First-principles data

Calculations on neutral Pᵢ in GaAl₂N₂P [P3m1] (supercell size: 24 atoms, reference: pure elements) with PET-OMAD-S (machine-learned potential) yield an E_f of 3.2 eV.
With DFT (PBEsol), we obtain for neutral V_{Cu} in Ir₄NiCuGa₂ [P4/mmm] (supercell size: 32 atoms, reference: pure elements) an E_f of 1.0 eV.
With r2SCAN+rVV10, we obtain for neutral V_{Zr} in Zr₃MnAl₃Si₂ [P6̄2m] (supercell size: 27 atoms, reference: pure elements) an E_f of 2.5 eV.
Calculations on a neutral C interstitial in Sc2HfN3 [P-3m1] (24-atom cell, from the pure elements) with WC (remark: doubtful: it includes the strain energy of another functional's geometry) yield an E_f of 5.0 eV.
Calculations on a neutral Cu vacancy (site 3 of 3) in TiCu3O4 [P2/m] (32-atom cell, from the pure elements) with DFT (PBEsol) yield an E_f of 0.2 eV.
With PBEsol+D3(BJ), we obtain for neutral Laᵢ in La₂H₂Cl₃I [P3m1] (supercell size: 32 atoms, reference: pure elements) (remark: doubtful: it includes the strain energy of another functional's geometry) an E_f of 1.3 eV.
With SevenNet-0 (machine-learned potential), we obtain for neutral Fᵢ in BaLa₂S₄ [Cmcm] (supercell size: 28 atoms, reference: pure elements) an E_f of -3.3 eV.
With r2SCAN meta-GGA, we obtain for neutral Liᵢ in Si₇C₅ [Pm] (C-rich environment, 24 atoms per supercell) an E_f of 0.4 eV.
Calculations on neutral V_{Si} (site 2 of 2) in ordered Hf₀.₅Ti₀.₅SiO₄ [P3] (supercell size: 36 atoms, reference: pure elements) with r2SCAN meta-GGA yield an E_f of 14.4 eV.
With DFT-LDA, we obtain for neutral Yᵢ in YNi₃Zn₂ [Cmmm] (supercell size: 36 atoms, reference: pure elements) (remark: doubtful: it includes the strain energy of another functional's geometry) an E_f of 2.2 eV.
Calculations on neutral Liᵢ in ordered Ge₀.₅Si₃Sn₀.₅C₃ [Cm] (supercell size: 42 atoms, reference: pure elements) with OFR2 (remark: doubtful: it includes the strain energy of another functional's geometry) yield an E_f of 1.3 eV.
Calculations on neutral Cuᵢ in ordered Ge₂.₅Si₄.₅C [Pmm2] (supercell size: 32 atoms, reference: pure elements) with r2SCAN+SOC (remark: doubtful: it includes the strain energy of another functional's geometry) yield an E_f of 1.8 eV.
With r2SCAN meta-GGA, we obtain for a neutral As-on-Pd antisite in Sc5Pd2As [Fmmm] (32-atom cell, from the pure elements) an E_f of -0.9 eV.
Calculations on a neutral In vacancy (site 1 of 7) in In7NAs6 [R3m] (42-atom cell, from the pure elements) with r2SCAN meta-GGA yield an E_f of 3.8 eV.
Calculations on neutral Al_{Cu} (next to 4 Al, 2 Cu and 2 V) in VCu₅Al₂ [Pmmm] (supercell size: 32 atoms, reference: pure elements) with r2SCAN meta-GGA yield an E_f of 0.2 eV.
Calculations on neutral Liᵢ in CoC₆N₆H₃ [P3̄1m] (supercell size: 32 atoms, reference: pure elements) with DFT (PBEsol) yield an E_f of -0.4 eV.